Simulation summary

GeSi5N8 in Pm, neutral missing nitrogen atom (site 3 of 8), 28-atom supercell, elemental reference states by GGA-PBE (remark: doubtful: it includes the strain energy of another functional's geometry) => defect formation energy 4.0 eV
ZrSn3S8 in R-3m, neutral Sn vacancy, 24-atom cell, from the pure elements by LDA (remark: doubtful: it includes the strain energy of another functional's geometry) => defect formation energy 2.3 eV
Zr3Sn in Fm-3m, neutral zirconium on the tin site, in the zirconium-rich limit, using a cell of 32 atoms by GGA-PBE (remark: doubtful: it includes the strain energy of another functional's geometry) => defect formation energy 0.5 eV
ScAlN2 in R3m, neutral missing aluminum atom, 28-atom supercell, elemental reference states by SevenNet-0 (machine-learned potential) => defect formation energy 7.9 eV
ScNbB2 in Pmc21, neutral Sc-on-Nb antisite, 32-atom cell, from the pure elements by GGA-PBEsol (remark: doubtful: it includes the strain energy of another functional's geometry) => defect formation energy 0.4 eV
Hf3TiS8 in P2/m, neutral S vacancy (site 2 of 3), 24-atom cell, from the pure elements by r2SCAN+D3(BJ) => defect formation energy 3.2 eV
SnSiS2Se2 in Pm, neutral selenium self-interstitial, 24-atom supercell, elemental reference states by PBE+D3 => defect formation energy 0.8 eV
3R-InSe, neutral missing selenium atom (site 2 of 2), in the indium-rich limit, using a cell of 28 atoms by r2SCAN+D3(BJ) => defect formation energy 1.3 eV